Computed values

* amorphous HfO2 with 6.7 OH/nm², reaction O-H* + ZrCl4 → O-ZrCl3* + HCl at a full inhibitor layer of aniline (bound by aniline + OH* → C6H6N* + H2O; 4.2 per nm²), less one molecule per cell,, 1.19 nm² cell: rev-vdW-DF2//r²SCAN+rVV10 (remark: not checked against measurements; one patch of a glass that a learned potential made) transition-state energy relative to the separated reactants -0.19 eV, reaction barrier from the adsorbed state 1.12 eV, ETS(inhibited) − ETS(uninhibited), each at its best site 1.13 eV, reaction energy from the separated reactants to the adsorbed products -0.39 eV, ΔEr for non-interacting reactants going to non-interacting products -0.69 eV
* bare TiN(100), reaction MoCl5 → MoCl4* + Cl* at a full inhibitor layer of pentanenitrile (bound by BuCN → C5H8N* + ½ H2; 2.8 per nm²), less one molecule per cell,, 1.78 nm² cell, gas at 10 Pa: transition-state theory on optB88-vdW//r²SCAN+rVV10 (remark: not checked against measurements; an unconfirmed saddle; its electronic state is in doubt; with estimated vibrations) Arrhenius parameter Ea for the rate constant from the adsorbed state at 400 °C 0.44 eV, log10 of the forward rate constant from the adsorbed state (s⁻¹) at 400 °C 9.9, base-10 logarithm of the reverse rate coefficient in s⁻¹ at 400 °C 8.4, log10 of the gross forward rate per site in s⁻¹ at 400 °C, not corrected for the reverse reaction 4.1